Q: What does transition-state theory on rev-vdW-DF2//r2SCAN+rVV10 give for the reaction Ru(EtCp)2 → C14H17Ru* + H* (by C-H scission; Ru(EtCp)2 = bis(ethylcyclopentadienyl)ruthenium) at a full inhibitor layer of benzotriazole (bound by benzotriazole → C6H4N3* + ½ H2; 4.7 per nm²), less one molecule per cell, on bare Cu(111) surface (1.48 nm² cell, gas at 10 Pa) (remark: not checked against measurements; the inhibitors move aside, over an unknown barrier; with estimated vibrations)?
A: The Arrhenius activation energy for reaction from the adsorbed state (250 °C) is 2.54 eV, the lg(k/s⁻¹) for the reaction starting from the adsorbed state, 250 °C is -10.6, the common logarithm of the rate coefficient for the reverse process (per second) at 250 °C is 8.7 and the base-10 logarithm of the reactive sticking coefficient, 250 °C is -24.7.

Q: What does rev-vdW-DF2 give for an adlayer of SiCl on Co/Si-terminated CoSi2(110) (1.21 nm² cell) (remark: not checked against measurements; the surface itself rearranges; at best metastable in rev-vdW-DF2; a forced packing, past saturation)?
A: The adlayer formation energy per adsorbate at 10.7 nm⁻², from SiH4(g), HCl(g) and H2(g) is -1.09 eV.

Q: What does r2SCAN-D4//ωB97X-D3(BJ) give for WF6 + CH3 → WF5 + CH3F (abstraction, gas phase) (remark: the same calculation in ωB97M-V missed its lab check on transition metals' reaction enthalpies; strong spin-orbit coupling is left out)?
A: The enthalpy change of the reaction at 298 K is 90.6 kJ mol⁻¹.

Task: estimate the rev-vdW-DF2 result for pyrrole adsorbed on Ir(111), with a quarter layer of O in fcc hollows (2×2) (coverage 0.98 per nm², intact) (remark: a bond of the surface opens).
Answer: shortest C(adsorbate)-O(surface) bond length 1.35 Å

Task: estimate the r2SCAN ΔSCF on r2SCAN+rVV10 geometries result for a surface Ru atom (bonded to 6 Al and 4 Ru, and to C and Ga of the adsorbate; 0.2 Å above the adsorbate-free surface's top heavy atom; one of 2 alike) beside intact adsorbed GaMe3 on clean RuAl(110) surface (coverage 1.00 per nm²) (remark: its lab check passed, but had no case like this; at best metastable, as a reacted form is lower).
Answer: ΔEB(Ru 3d5/2) relative to the substrate line 0.13 eV, initial-state component of the Ru 3d5/2 binding energy shift with respect to the substrate line 0.21 eV and core-hole screening contribution to the Ru 3d5/2 BE shift relative to the substrate signal -0.08 eV

Task: estimate the HSE06 result for C on S's site beside C on S's site in the same plane in free-standing monolayer 2H-MoS2 (remark: such sites, shapes and spins missed their lab check).
Answer: total magnetic moment (spin only) in charge state +1 1 μ_B, total magnetic moment (spin only) in charge state 0 0.0 μ_B, total magnetic moment (spin only) in charge state -1 1 μ_B and total magnetic moment (spin only) in charge state -2 2 μ_B

Q: What does r2SCAN-D4/SMD//B3LYP-D4 give for the wet-etch step in which HF and H3O⁺ in water jointly break the Zr-O bond of the ZrO2 cluster model ZrF3-OZr(OH)3 (3 further explicit waters, etchant at 1 mol/L, its parts already together, a second alternative to the lowest path found, a path on which the metal first binds the new group) (remark: this method missed its lab check; the metal has fewer neighbors than in many solids, so may react far more easily than its film; the metal may hold too few waters; ωB97M-V's barriers on metals are below measured ones; forms with a further bridge, which can be much lower, were left out)?
A: The ΔG‡ at 25 °C (maximum rise in G from the reactants or any prior minimum) is 59.9 kJ mol⁻¹.

Q: What does PBEsol give for polar orthorhombic (Pca21) HfO2 with Al on 3.12% of the cation sites and Ta on 3.12% of the cation sites (stress-free, one quasi-random Hf30AlTaO64 cell, single domain, axis 1 the long one and 3 along the polarization as counted from fluorite) (remark: not checked against measurements)?
A: The C11 is 368 GPa, the C22 is 392 GPa, the C33 is 389 GPa, the C23 is 129 GPa, the C13 is 110 GPa and the C12 is 141 GPa.

Q: What does ωB97X-D3(BJ) give for the reactant complex of the gas-phase reaction HfCpCl3 + SiH3NHSiH3 → Hf(N(SiH3)2)Cl3 + CpH (singlet; second reactant: a molecular model of an imide bridge; surface modeled: silicon nitride)?
A: The Hf–C separation for the bond that undergoes scission in the reaction is 2.47 Å, the Hf-C Mayer bond order (bond broken by the reaction) is 1.91, the H–N separation for the bond that undergoes scission in the reaction is 1.02 Å, the H-N Mayer bond order (bond broken by the reaction) is 0.88, the r(Hf–N) for the bond made in the reaction is 2.38 Å and the Mayer bond index of the Hf-N bond that the reaction creates is 0.36.

Q: What does RPBE+D4 give for Cu(111) under a methylated silica monolayer that faces it with 4 hydroxyl groups per Si8O12 cell (a model of a low-k dielectric) (remark: not checked against measurements; an idealized interface; its dispersion energy is unsure)?
A: The interfacial adhesion energy is 0.362 J/m^2.

Task: estimate the harmonic transition-state theory on RPBE//rev-vdW-DF2 result for the surface reaction CCHCHCHC(ads) + O(ads) → CCHCCHC(ads) + OH(ads) on Co(0001).
Answer: log10 k_fwd (s⁻¹ per site, unit coverages) at 200 °C -9.3, log10 k_fwd (s⁻¹ per site, unit coverages) at 300 °C -5.5, log10 k_fwd (s⁻¹ per site, unit coverages) at 400 °C -2.8 and log10 of the site-normalized backward rate constant in s⁻¹ at unit coverages, 300 °C 5.2

Task: estimate the rev-vdW-DF2 result for the surface reaction Al(CH3CH(CH2)CH3)(CH3)(ads) → Al(CH3)(ads) + CH3CH(CH2)CH3(ads) on the Al termination of Al3Ti(110) (remark: this method puts whole depositions too far uphill).
Answer: ΔE_rxn (species adsorbed separately) 0.01 eV

Task: estimate the RPBE result for interstitial Al in Al3Sc [Pm-3m] (remark: the same calculation in r2SCAN missed its lab check on diffusion in compounds; no saddle was resolved above the path's highest minimum; the saddle point is unconfirmed).
Answer: migration energy barrier 0.05 eV and Q (formation plus migration), stoichiometric crystal at 300 °C 2.88 eV

Q: What does vdW-DF2 give for SiH2Cl2 on W(110) bearing a (2×1) half layer of O at threefold sites (coverage 0.88 per nm², intact) (remark: not checked against measurements; at best metastable, as a reacted form is lower in r2SCAN+rVV10)?
A: The binding energy to the surface (negative if bound) is -0.41 eV.

Q: What does r2SCAN give for a Mo vacancy in a stack of amorphous Al2O3 between Mo(110) electrodes (4.4 Å inside the electrode from interface 1, at a site bonded to 14 Mo, 8.9×10¹³ per cm²) (remark: one site in one model; only its sign was checked against measurements)?
A: The electron barrier shift (positive for an increase in effective work function) is 0.05 eV.

Task: estimate the optB88-vdW//rev-vdW-DF2 result for the reaction COOH* → CO2* + H* on Si-terminated C54-TiSi2(111) (remark: the same calculation in rev-vdW-DF2 missed its lab check).
Answer: ETS − EIS, with the adsorbed reactant as initial state 0.84 eV